Calculated properties

At the BEEF-vdW on rescaled rev-vdW-DF2 geometries level, migration of the O atom deeper into Pd at its (111) surface (1.7 × 10¹⁴ O atoms/cm², migration from the most favorable site no deeper than 2.15 Å to the most favorable one 2.15–4.3 Å deep) (remark: not checked against measurements; not the effective barrier, as the route passes a lower minimum that would trap the atom) shows a transition-state energy relative to the initial state, excluding zero-point energy of 0.95 eV.
According to r2SCAN+rVV10 on rescaled rev-vdW-DF2 geometries, inward diffusion of O at the Si-terminated Mo3Si(110) surface (1.5 O atoms/nm², from its most stable site up to 2.15 Å deep to that 2.15 to 4.3 Å deep) (remark: not checked against measurements; not the effective barrier, as the route passes a lower minimum that would trap the atom) has a transition-state energy relative to the initial state, excluding zero-point energy of 0.57 eV.
At the BEEF-vdW on rescaled rev-vdW-DF2 geometries level, outward diffusion of C at the Al-terminated θ-CuAl2(001) surface (1.4 C atoms/nm², from its most stable site up to 2.15 Å deep to that on the surface) (remark: not checked against measurements; a lower minimum on the inner side makes the barrier from there higher; the highest saddle may be that of a move along the surface; not the effective barrier, as the route passes a lower minimum that would trap the atom) shows a transition-state energy relative to the initial state, excluding zero-point energy of 0.67 eV.
According to BEEF-vdW on rescaled rev-vdW-DF2 geometries, inward diffusion of N at the Sc-terminated ScSi(010) surface (axes c < a < b, 1.7 N atoms/nm², from its most stable site up to 2.15 Å deep to that 2.15 to 4.3 Å deep) (remark: not checked against measurements; not the effective barrier, as the route passes a lower minimum that would trap the atom) has a transition-state energy relative to the initial state, excluding zero-point energy of 0.45 eV.
At the r2SCAN+rVV10 on rescaled rev-vdW-DF2 geometries level, outdiffusion of phosphorus at the ZrSi₂(021) surface with Si termination (cell axes with c < a < b, P density 1.6 nm⁻², from the best site ≤ 2.58 Å beneath the surface to the best surface site) (remark: not checked against measurements; a whole plane shifted sideways, so it may depend on the slab's size; metastable, as a structure with a displaced host atom lies over 1 eV lower; the saddle leads to a state with a displaced host atom; not the effective barrier, as the route passes a lower minimum that would trap the atom) shows a transition-state energy relative to the initial state, excluding zero-point energy of 0.41 eV.
According to r2SCAN+rVV10 on rescaled rev-vdW-DF2 geometries, N out-diffusion at the Rh(110) surface (1.6 N atoms/nm², from the most stable subsurface site within 2.15 Å of the surface to the most stable surface site) (remark: not checked against measurements; not the effective barrier, as the route passes a lower minimum that would trap the atom) has a transition-state energy relative to the initial state, excluding zero-point energy of 0.06 eV.
At the r2SCAN+rVV10 on rescaled rev-vdW-DF2 geometries level, diffusion of subsurface P toward the Si-terminated tetragonal WSi₂(112) surface (phosphorus at 1.2 atoms per nm², moving from its lowest energy minimum at depths of 2.15 to 4.3 Å to its lowest at depths up to 2.15 Å) (remark: not checked against measurements; metastable, as a structure with a displaced host atom lies over 1 eV lower; the saddle leads to a state with a displaced host atom; not the effective barrier, as the route passes a lower minimum that would trap the atom) shows a transition-state energy relative to the initial state, excluding zero-point energy of -0.01 eV.
According to RPBE on rescaled rev-vdW-DF2 geometries, outward diffusion of Cl at the Mo(111) surface (1.9 Cl atoms/nm², from its most stable site 2.15 to 4.3 Å deep to that on the surface) (remark: not checked against measurements; the saddle leads to a state with a displaced host atom; not the effective barrier, as the route passes a lower minimum that would trap the atom) has a transition-state energy relative to the initial state, excluding zero-point energy of 0.38 eV.